monoclinic AlTa2W5 (space group Pm) / GGA-PBEsol / V/N 16.0 Å³ per atom